[HSE06] B4 zinc monoxide, S-Ag pair (SO–AgZn), charge 0, spin 1/2, about C3v symmetry, nucleus: Ag with 3 O at 2.19 to 2.21 Å and 1 S at 2.32 Å, part of the defect and with the most spin (remark: transition-metal guests' couplings missed their lab check; the orbital term is left out, and may be large): weakest principal component of the silver-107 hyperfine interaction = 30.7 MHz, principal ¹⁰⁷Ag hyperfine coupling constant of intermediate magnitude = 118 MHz, largest-magnitude principal value of the ¹⁰⁷Ag hyperfine tensor = 118 MHz, core-polarization contribution to the ¹⁰⁷Ag Fermi-contact hyperfine term = 13.8 MHz